With PBEsol+DMFT, we obtain for a tetragonal ordered Zr0.5Ti0.5Fe(110) slab [P4/mmm] (8.5 Å slab) a long-time d-shell moment in the paramagnet (maximum over sites) of 0.558 Bohr magnetons, a maximum short-time (τ = 0) d-shell moment of 1.847 Bohr magnetons and an effective mass enhancement of 1.516.
With PBEsol+DMFT, we obtain for a hexagonal Fe2Co(11-20) slab [P-6m2] (3.6 Å slab) a long-time d-shell moment in the paramagnet (maximum over sites) of 2.645 Bohr magnetons and a maximum short-time (τ = 0) d-shell moment of 2.830 Bohr magnetons.